Calculated properties

otherwise H-terminated Si(001)-(2×1), reaction B2H6(g) → BH3* + BH3(g) (dissociative adsorption; one BH3 stays on the Si atom) at the two atoms of one dimer (bare Si and bare Ge), slab model with a 2.36 nm² lateral cell
functional: r2SCAN+rVV10
remark: this method missed its lab check on barriers; a lower path may exist; no saddle was found; the path ends above the lowest product, and the step's own rise may be far lower
overall barrier (largest rise from any state to a later one, desorption included): 1.10 eV